Calculated properties

tetragonal SrSnPb<sub>2</sub> in P4/mmm; PBEsol (remark: doubtful); density of states N(E) averaged over approximately E<sub>F</sub> ± 0.4 eV 0.495 states/eV per atom
TaAsBr, Ge substituting for As in a sheet, 25% Ge; PBEsol; density of states N(E) averaged over approximately E<sub>F</sub> ± 0.4 eV 0.584 states/eV per atom